Simulation summary

Within PBEsol+D3(BJ), Bi2Sb4Se6Te3 [No. 12] (remark: doubtful: the gap is so narrow that the bands may be inverted) is found to have a hole mass (harmonic mean over directions) of 0.100 m_e.
Sc3In2AlN6 [No. 12] was studied in revPBE (remark: doubtful), where its hole mass (harmonic mean over directions) equals 0.729 m_e.
Within DFT (r2SCAN), Mg2CdPbF8 [No. 139] is found to have a hole mass (harmonic mean over directions) of 2.646 m_e.
HgGa2Se4 [C2] was studied in DFT-PBEsol, where its hole mass (harmonic mean over directions) equals 0.211 m_e.
Within r2SCAN+D3(BJ), In2AlGaTe4 [P3m1] is found to have a hole mass (harmonic mean over directions) of 0.284 m_e, a shear modulus (Hill average) of 14.25 GPa, a Young's modulus (Hill average) of 35.77 GPa, an energy of mixing from InGaTe2 and InAlTe2 in the P-6m2 structure of -4.719 meV/atom and a Poisson's ratio (Hill average) of 0.255.
Within r2SCAN+D4, Zn8S4Se3Te [No. 6] is found to have a hole mass (harmonic mean over directions) of 0.349 m_e.
Within DFT-PBE, ScGaO3 [No. 155] (remark: doubtful) is found to have a hole mass (harmonic mean over directions) of 1.435 m_e.
An ultrathin sheet of lead selenide was studied in optB88-vdW, where its hole mass (harmonic mean over directions) equals 0.147 m_e.
KLaTi2O6 [I-42m] was studied in DFT-PBE (remark: doubtful), where its hole mass (harmonic mean over directions) equals 1.233 m_e.
KRb2Bi [F-43m] was studied in r2SCAN+D3(BJ) (remark: doubtful), where its hole mass (harmonic mean over directions) equals 0.919 m_e.
A sheet of 2H-MoTe2 [P63/mmc] (2 layers) was studied in rev-vdW-DF2 (remark: doubtful), where its hole mass (harmonic mean over directions) equals 4.400 m_e.
Within DFT (LDA), chromium silicon telluride [No. 148] (remark: doubtful: the gap is so narrow that the bands may be inverted) is found to have a hole mass (harmonic mean over directions) of 0.679 m_e.
An ultrathin sheet of antimony sulfide [No. 166] (2L) was studied in DFT (LDA), where its hole mass (harmonic mean over directions) equals 0.904 m_e.
Within DFT (r2SCAN), HfZrGe2O8 [I-4] (remark: doubtful) is found to have a hole mass (harmonic mean over directions) of 1.443 m_e.
An ultrathin sheet of LiAuI4 [No. 14] (2L) was studied in PBEsol+D3, where its hole mass (harmonic mean over directions) equals 0.993 m_e.
Within DFT-PBEsol, cubic perovskite cesium tin trichloride is found to have a hole mass (harmonic mean over directions) of 0.065 m_e.
CsLi2AuS2 [No. 12] was studied in DFT (LDA), where its hole mass (harmonic mean over directions) equals 1.529 m_e.
wurtzite-derived Zn3MoN4 was studied in DFT-PBEsol, where its hole mass (harmonic mean over directions) equals 1.454 m_e.
An ultrathin sheet of Al2SeS was studied in DFT (r2SCAN) (remark: doubtful), where its hole mass (harmonic mean over directions) equals 2.888 m_e.
Within DFT (r2SCAN), Ge2Bi2S5 [Cm] is found to have a hole mass (harmonic mean over directions) of 0.614 m_e.
Within DFT-PBE, GaAlB4As6 [No. 8] is found to have a hole mass (harmonic mean over directions) of 0.248 m_e and an energy of mixing from GaAl5As6 and GaB5As6 in the Cm structure of 59.76 meV/atom.
Within r2SCAN+D3(BJ), Bi2Sb2SeTe5 [No. 6] (remark: doubtful) is found to have a hole mass (harmonic mean over directions) of 0.153 m_e.
NaLi3C2O6 [No. 12] was studied in r2SCAN+D3(BJ) (remark: doubtful), where its hole mass (harmonic mean over directions) equals 3.749 m_e.
A sheet of Ga2TeSe [R3m] (2 layers) was studied in DFT (LDA), where its hole mass (harmonic mean over directions) equals 1.270 m_e.
InGa3AlP4As [No. 8] was studied in DFT (r2SCAN), where its hole mass (harmonic mean over directions) equals 0.249 m_e and its energy of mixing from Ga4AlP4As and In4AlP4As in the Cm structure equals 9.217 meV/atom.
Within PBE+D3(BJ), Sc2SbAsSe4Te2 [No. 6] is found to have a hole mass (harmonic mean over directions) of 0.191 m_e and an energy of mixing from ScSbSe2Te and ScAsSe2Te in the R3m structure of 1.325 meV/atom.
Within r2SCAN+D3(BJ), a sheet of W2SSe3 [Pmc21] (1 layer) is found to have a hole mass (harmonic mean over directions) of 0.423 m_e.
Na2TaNbO6 [No. 146] was studied in r2SCAN+D3(BJ) (remark: doubtful), where its hole mass (harmonic mean over directions) equals 2.482 m_e.
Within DFT-PBEsol, Mg8S6TeSe [No. 6] (remark: doubtful) is found to have a hole mass (harmonic mean over directions) of 0.674 m_e.
Within DFT (LDA), an ultrathin sheet of alpha-germanium monosulfide (1 layer thick) is found to have a hole mass (harmonic mean over directions) of 0.385 m_e.
Zr4S5O3 [No. 6] was studied in DFT-PBEsol, where its hole mass (harmonic mean over directions) equals 0.565 m_e.
Within DFT (LDA), CdHg3Br8 [No. 25] is found to have a hole mass (harmonic mean over directions) of 0.537 m_e.